Q: What does DFT-PBEsol give for MgAl$_{2}$GeN$_{4}$ [I-42m]?
A: The static dielectric constant is 8.7.

Task: estimate the DFT-PBEsol result for Mg$_{3}$BeSeTe$_{3}$ [Pmm2].
Answer: static dielectric constant 8.3

Q: What does DFT-PBEsol give for Be$_{2}$Cd$_{3}$SSe$_{4}$ [Imm2]?
A: The static dielectric constant is 10.0.

Q: What does DFT-PBEsol give for NaIn2I3 [Immm]?
A: The static dielectric constant is 17.3.

Q: What does DFT (r2SCAN) give for the rubidium potassium magnesium hydride RbKMgH$_{4}$ [I4mm] (at 10 GPa)?
A: The static dielectric constant is 5.8.

Task: estimate the DFT (r2SCAN) result for ordered Mg$_{0.25}$Cd$_{0.5}$Zn$_{0.25}$Se [Pm] (at 2 GPa).
Answer: static dielectric constant 8.5

Task: estimate the DFT (r2SCAN) result for YAgSSe [Cmm2].
Answer: static dielectric constant 17.3

Task: estimate the DFT-PBEsol result for CaMg3Se4 [Cm] (at 1 GPa).
Answer: static dielectric constant 10.9

Q: What does DFT (r2SCAN) give for RbPtO6I [P312] (+1.6% biaxial strain in the (11-20) plane, other dimensions held)?
A: The static dielectric constant is 7.1.

Q: What does DFT-PBEsol give for BaHBrCl [Pm]?
A: The static dielectric constant is 8.8.

Task: estimate the DFT (r2SCAN) result for the sodium strontium lead iodide Na$_{2}$SrPbI$_{6}$ [R3].
Answer: static dielectric constant 9.1

Q: What does DFT-PBEsol give for zinc-blende CdS [F-43m] (+0.8% uniaxial strain along [111]) (remark: doubtful)?
A: The static dielectric constant is 9.9.
Measurements on unstrained CdS (P63mc) find a static permittivity of 9.4.

Task: estimate the DFT (r2SCAN) result for CuAg$_{2}$C$_{3}$N$_{3}$SeS$_{2}$ [Cm].
Answer: static dielectric constant 6.2

Task: estimate the DFT-PBEsol result for NaBaSF [P4/nmm].
Answer: static dielectric constant 11.8

Task: estimate the DFT (r2SCAN) result for CsCaN$_{3}$O$_{6}$ [R3].
Answer: static dielectric constant 5.0

Q: What does DFT-PBEsol give for ordered Zn$_{0.5}$Cd$_{0.5}$Te [Pmc2$_{1}$] (remark: doubtful: the k-mesh, or the interpolation on it, may be too coarse)?
A: The static dielectric constant is 11.9.